Simulation summary

We ran GGA-PBEsol on InAl<sub>2</sub>GaO<sub>6</sub> (space group Cm, no. 8) and found that its harmonic average of the effective mass of holes over crystal directions is 2.636 m_0, its Voigt–Reuss–Hill shear modulus is 67.51 GPa, its Young's modulus E in the Hill approximation is 177.6 GPa, its max. Γ phonon freq. (computed cell) is 744.6 cm⁻¹, its energy relative to the composition-weighted average of InAl<sub>3</sub>O<sub>6</sub> and InGa<sub>3</sub>O<sub>6</sub> in their Cm forms is 4.504 meV atom⁻¹ and its Poisson's ratio ν<sub>H</sub> in the Hill approximation is 0.316.
When GeSi<sub>4</sub> (space group C2/m, no. 12) is calculated with PET-OMat-S (machine-learned potential), the isotropic average of the lattice thermal conductivity tensor at 300 K is 51.13 W/(m·K) and the isotropic average of the lattice thermal conductivity tensor at 300 K in the absence of isotopic disorder is 56.49 W/(m·K). As measured, Si0.8Ge0.2 (alloy, Fd-3m) has a thermal conductivity of 9 W/(m K) (298 K, bulk alloy, approximate).
We ran PBEsol+D3(BJ) on In<sub>3</sub>Ga<sub>3</sub>S<sub>3</sub>TeSe<sub>2</sub> (space group P31m, no. 157) and found that its Voigt–Reuss–Hill shear modulus is 19.63 GPa, its Young's modulus E in the Hill approximation is 49.62 GPa, its max. Γ phonon freq. (computed cell) is 295.5 cm⁻¹, its energy relative to the composition-weighted average of InGaSSe and InGaSTe in their P3m1 forms is 0.233 meV atom⁻¹ and its Poisson's ratio ν<sub>H</sub> in the Hill approximation is 0.264.
We ran GGA-PBEsol on Rb2SnCl4Br2 (space group I4/mmm) (remark: doubtful) and found that its harmonic average of the effective mass of holes over crystal directions is 1.214 m_0.
We ran r2SCAN meta-GGA on Na<sub>4</sub>IrO<sub>4</sub> (space group C2/m, no. 12) and found that its min. optical phonon freq. at Γ (imag. as negative) is 117.3 cm⁻¹.
When ScSbF<sub>6</sub> (space group C2/m, no. 12) is calculated with HSE06+BSE, the exciton binding energy (lowest direct state) is 0.975 eV, the spectral position of the lowest-energy bright exciton is 4.779 eV and the refractive index n at 589 nm with electron-hole interaction is 1.737.
We ran r2SCAN meta-GGA on Cd<sub>5</sub>S<sub>2</sub>SeTe<sub>2</sub> (space group C2/m, no. 12) and found that its formation enthalpy is -0.56 eV/atom.
When CsRb<sub>2</sub>LiF<sub>4</sub> (space group Imm2, no. 44) is calculated with r2SCAN meta-GGA (remark: without LO-TO splitting), the maximum zone-center phonon frequency (no LO-TO splitting) is 384 cm⁻¹.